DFT results

Within r²SCAN with spin–orbit coupling, ordered ZnGe₀.₅Si₀.₅As₂ (space group I-4) is found to have a ΔSO of 0.29 eV, a valence-band spin splitting of 2 meV, a valence-band linear Rashba/Dresselhaus spin-splitting coefficient of 0.19 eV Å, a conduction-electron spin splitting of 1 meV and a spin-splitting coefficient α for conduction electrons of 0.09 eV Å.
Within r²SCAN with spin–orbit coupling, B2AsP (space group P-4m2) is found to have a ΔSO of 0.14 eV, a valence-band spin splitting of 0.00 meV and a conduction-electron spin splitting of 0.00 meV.
Within r²SCAN with spin–orbit coupling, Sr₆Ge₂NF (space group Fm-3m) is found to have a ΔSO of 0.14 eV, a valence-band spin splitting of 0.00 meV, a valence-band linear Rashba/Dresselhaus spin-splitting coefficient of 0.00 eV Å, a conduction-electron spin splitting of 0.00 meV and a spin-splitting coefficient α for conduction electrons of 0.00 eV Å.
Within r²SCAN with spin–orbit coupling, Ca2ZnAs2 (space group Ibam) is found to have a ΔSO of 0.27 eV, a valence-band spin splitting of 0.00 meV, a valence-band linear Rashba/Dresselhaus spin-splitting coefficient of 0.00 eV Å, a conduction-electron spin splitting of 0.00 meV and a spin-splitting coefficient α for conduction electrons of 0.00 eV Å.
CoTh6Cl15 (space group Im-3m) was studied in r²SCAN with spin–orbit coupling, where its ΔSO equals 0.34 eV, its valence-band spin splitting equals 0.00 meV, its valence-band linear Rashba/Dresselhaus spin-splitting coefficient equals 0.00 eV Å, its conduction-electron spin splitting equals 0.00 meV and its spin-splitting coefficient α for conduction electrons equals 0.00 eV Å.
RbLi2PSe4 (space group I-42m) was studied in r²SCAN with spin–orbit coupling, where its ΔSO equals 0.20 eV, its valence-band spin splitting equals 25 meV, its valence-band linear Rashba/Dresselhaus spin-splitting coefficient equals 0.27 eV Å and its conduction-electron spin splitting equals 0.00 meV.
Within r²SCAN with spin–orbit coupling, Ag₂HgI₄ (silver mercury iodide) (space group P-42m) is found to have a ΔSO of 0.70 eV, a valence-band spin splitting of 0.00 meV, a conduction-electron spin splitting of 0.00 meV and a spin-splitting coefficient α for conduction electrons of 0.05 eV Å.
Within r²SCAN with spin–orbit coupling, CuIn₂PSe₂ (space group I-4m2) is found to have a ΔSO of 0.080 eV, a valence-band spin splitting of 1 meV, a valence-band linear Rashba/Dresselhaus spin-splitting coefficient of 0.22 eV Å, a conduction-electron spin splitting of 0.00 meV and a spin-splitting coefficient α for conduction electrons of 0.30 eV Å.
Sr₃TeSe₂ (space group Immm) was studied in r²SCAN with spin–orbit coupling, where its ΔSO equals 0.60 eV, its valence-band spin splitting equals 0.00 meV, its valence-band linear Rashba/Dresselhaus spin-splitting coefficient equals 0.00 eV Å, its conduction-electron spin splitting equals 0.00 meV and its spin-splitting coefficient α for conduction electrons equals 0.00 eV Å.
Within r²SCAN with spin–orbit coupling, double perovskite Ba₂MgMoO₆ is found to have a ΔSO of 0.018 eV, a valence-band spin splitting of 0.00 meV, a valence-band linear Rashba/Dresselhaus spin-splitting coefficient of 0.00 eV Å, a conduction-electron spin splitting of 0.00 meV and a spin-splitting coefficient α for conduction electrons of 0.00 eV Å.
Within r²SCAN with spin–orbit coupling, CuGaI₄ (space group I-4) is found to have a ΔSO of 0.44 eV, a valence-band spin splitting of 0.00 meV, a valence-band linear Rashba/Dresselhaus spin-splitting coefficient of 0.08 eV Å, a conduction-electron spin splitting of 7 meV and a spin-splitting coefficient α for conduction electrons of 0.17 eV Å.
Within r²SCAN with spin–orbit coupling, Ca2LaAgF8 (space group I4/mmm) is found to have a ΔSO of 0.18 eV, a valence-band spin splitting of 0.00 meV, a valence-band linear Rashba/Dresselhaus spin-splitting coefficient of 0.00 eV Å, a conduction-electron spin splitting of 0.00 meV and a spin-splitting coefficient α for conduction electrons of 0.00 eV Å.